Task: estimate the r2SCAN result for hcp La (P63/mmc).
Answer: ρ_0λ within the basal plane 11.53 10⁻¹⁶ Ω m² and ρλ along the c-axis 6.950 10⁻¹⁶ Ω m²

Q: What does PBE give for rock-salt zirconium(III) nitride (Fm-3m) (-2% (001) biaxial strain)?
A: The ρ_0λ within the basal plane is 6.420 10⁻¹⁶ Ω m², the ρλ along the c-axis is 6.739 10⁻¹⁶ Ω m², the strain energy per atom is 19.81 meV atom⁻¹ and the mean in-plane stress σ_∥ (positive = tensile) is -13.58 GPa.